Crystal	Symmetry	Functional	Result
CuSc6Zn5	Cmmm, No. 65	DFT (r2SCAN)	elastic stiffness constant C44 70.2 GPa; elastic stiffness constant C55 71.5 GPa; elastic stiffness constant C66 28.0 GPa
AlAu3Pd	C2/m, No. 12	DFT (r2SCAN)	elastic stiffness constant C11 160 GPa; elastic stiffness constant C12 128 GPa; elastic stiffness constant C13 128 GPa; elastic stiffness constant C22 194 GPa; elastic stiffness constant C23 117 GPa; elastic stiffness constant C33 214 GPa